First-principles data

CsHg (space group P-1), Cd substituting for Hg (9-fold site), 1 in 16 by r²SCAN → length of lattice vector a 7.304 angstrom, length of lattice vector b 7.600 angstrom, c 7.699 angstrom, average of the 2 shortest interatomic distances from the doping site 2.957 angstrom, change in cell volume per atom 0.318 %
Mg2Cd4HgSe7 (space group R3m), I substituting for Se (site 3 of 7), 1 in 28 by r²SCAN → length of lattice vector a 4.325 angstrom, c 74.31 angstrom, average of the 4 shortest interatomic distances from the doping site 3.049 angstrom, change in cell volume per atom 1.587 %
Y2Pt8P (space group Cm), neutral Pt vacancy (site 5 of 5), 33-atom cell, from the pure elements by r²SCAN → formation energy 1.79 eV
Ca2CrTaO6 (calcium chromium tantalum oxide) (space group No. 12), neutral Ca vacancy, 40-atom simulation cell by r²SCAN (remark: not the ground state) → calculated largest eigenvalue gap in the neighborhood of the Fermi level 1.813 eV, calculated highest occupied to lowest unoccupied eigenvalue gap 0.000 eV
alpha-gallium oxide, (11-20) slab, 10.0 Å thin film by OFR2 (remark: doubtful: it includes the strain energy of another functional's geometry) → surface energy per unit area 1.62 J/m2
Y2PtZn5 intermetallic (space group No. 11), neutral Zn-on-Pt antisite defect, 32-atom simulation cell by HISS → density of states N(E) averaged over approximately EF ± 0.4 eV 0.396 states/eV per atom
MgSc3Zn (space group Cmcm) by PBEsol → density of states N(E) averaged over approximately EF ± 0.2 eV 1.121 states/eV per atom, Voigt–Reuss–Hill shear modulus 36.78 GPa, modulus of elasticity (Hill average) 92.23 GPa, Voigt-Reuss-Hill Poisson ratio ν_VRH 0.254, polycrystalline P-wave velocity 5.578 km s⁻¹, transverse sound velocity vt of the polycrystalline aggregate 3.204 km s⁻¹
MgZn2S3 (magnesium zinc sulfide) (space group No. 157), neutral S-on-Zn antisite defect (site 2 of 2), 36-atom supercell, elemental reference states by HSE06 (remark: doubtful: it includes the strain energy of another functional's geometry) → formation energy 4.45 eV
HfFeGe (hafnium iron germanide) (space group No. 139) by OFR2 → net magnetization 0.57 μB/atom
Nb3Te (space group Pm-3n), Na substituting for Nb, 1 in 24 by PET-OMat-S (machine-learned potential) → energy of substitution 1.79 eV
Ti3NbCo4Si4 (titanium niobium cobalt silicide) (space group No. 6) by MACE-MPA-0 (machine-learned potential) → formation energy from the elements -0.33 eV per atom
Pd3Bi2S2 (palladium bismuth sulfide) (space group No. 199), neutral Bi vacancy, 28-atom simulation cell by r²SCAN → average outward movement of the atoms coordinating the defect site 0.267 angstrom, maximum change in position of a host atom 0.270 angstrom
TaMo3Se7Te (space group P3m1), P substituting for Te, 1 in 4 by MS0 (remark: doubtful: the cells may differ in a second way, such as a distortion that only some of them made, so their differences needn't come from the stated change) → density of states N(E) averaged over approximately EF ± 0.4 eV 0.313 states/eV per atom
CaGa4O7 (calcium gallium oxide) (space group No. 15), Ga-site Re (site 2 of 2), 1 of 8 replaced by r²SCAN → total spin magnetic moment of the cell 2 Bohr magnetons, maximum local spin moment 0.995 Bohr magnetons
LaZrCu (space group Cmcm), (001) surface, 12.3 Å film by HSE06 → density of states N(E) averaged over approximately EF ± 0.2 eV 0.862 states/eV per atom
TaMo3W4B4 (space group Amm2) by PBEsol → cell volume per atom 12.2 Å^3/atom